formula  space group  theory  result
LiLa2Ir4Ge3  No. 115  DFT (r2SCAN)  electrons per atom (filled shells, La 5d) 2.1; band centre from the Fermi level (filled shells, La 5d) -3.04 eV; electrons per atom (filled shells, La 4f) 0.2; band centre from the Fermi level (filled shells, La 4f) -2.08 eV; electrons per atom (filled shells, Ir 5d) 8.1; band centre from the Fermi level (filled shells, Ir 5d) -2.82 eV
Cr3GaC2  No. 194  DFT (r2SCAN)  electrons per atom (filled shells, Cr 3d) 5.0; band centre from the Fermi level (filled shells, Cr 3d) -2.65 eV; electrons per atom (filled shells, Ga 4s) 1.2; band centre from the Fermi level (filled shells, Ga 4s) -6.37 eV; electrons per atom (filled shells, Ga 4p) 2.1; band centre from the Fermi level (filled shells, Ga 4p) -3.41 eV
Ba3Ru2Sn7  No. 65  DFT (r2SCAN)  electrons per atom (filled shells, Ba 5p) 6.0; band centre from the Fermi level (filled shells, Ba 5p) -13.42 eV; electrons per atom (filled shells, Ru 4d) 7.6; band centre from the Fermi level (filled shells, Ru 4d) -1.98 eV; electrons per atom (filled shells, Sn 5s) 1.6; band centre from the Fermi level (filled shells, Sn 5s) -7.12 eV
La3NiAl3Si2  No. 189  DFT (r2SCAN)  electrons per atom (filled shells, La 5d) 2.3; band centre from the Fermi level (filled shells, La 5d) -2.39 eV; electrons per atom (filled shells, La 4f) 0.2; band centre from the Fermi level (filled shells, La 4f) -1.72 eV; electrons per atom (filled shells, Ni 3d) 8.8; band centre from the Fermi level (filled shells, Ni 3d) -2.06 eV
CsRb3Zn2Pb2  No. 6  DFT (r2SCAN)  electrons per atom (filled shells, Pb 6s) 1.8; band centre from the valence band top (filled shells, Pb 6s) -8.04 eV; electrons per atom (filled shells, Pb 6p) 4.0; band centre from the valence band top (filled shells, Pb 6p) -1.05 eV
La3B2N3  No. 10  DFT (r2SCAN)  electrons per atom (filled shells, La 5d) 1.5; band centre from the Fermi level (filled shells, La 5d) -2.77 eV; electrons per atom (filled shells, La 4f) 0.2; band centre from the Fermi level (filled shells, La 4f) -2.28 eV; electrons per atom (filled shells, B 2p) 2.0; band centre from the Fermi level (filled shells, B 2p) -4.00 eV
Li8Hg3  No. 166  DFT (r2SCAN)  electrons per atom (filled shells, Hg 5d) 10; band centre from the Fermi level (filled shells, Hg 5d) -7.52 eV
AcTeF  No. 194  r2SCAN+rVV10  electrons per atom (filled shells, Ac 6d) 1.5; band centre from the valence band top (filled shells, Ac 6d) -3.48 eV; electrons per atom (filled shells, Ac 5f) 0.4; band centre from the valence band top (filled shells, Ac 5f) -3.27 eV; electrons per atom (filled shells, Te 5s) 1.6; band centre from the valence band top (filled shells, Te 5s) -9.87 eV